Q: What does HSE06//r²SCAN+rVV10 give for the reaction NH2(surface) + 1/2 Cl2(g) → Cl(surface) + 1/2 N2(g) + H2(g) on Cl-exchanged β-Si₃N₄(0001) (initially 6.0 NH₂ and 6.0 NH per nm², 2.0 NH₂ per nm² replaced by Cl) (1.50 nm^2 surface supercell) (remark: not checked against measurements)?
A: The average ΔE of reaction over the coverage range from zero to the present coverage is -0.33 eV.